Computed values

Q: What does r2SCAN+rVV10 give for a surface Ga atom (bonded to 4 O, and to F of the adsorbate; 1.9 Å below the adsorbate-free surface's top heavy atom) beside reacted CF2 (split into CF (on Ga and O) and F (on Ga and Zn)) on bare amorphous InGaZnO4 (coverage 0.86 per nm²) (remark: one small patch, and a learned potential made the glass; other products may be lower)?
A: The shortest bond length Ga-O is 1.79 Å, the longest bond length Ga-O is 2.03 Å and the bond length Ga-F (to the adsorbate) is 2.07 Å.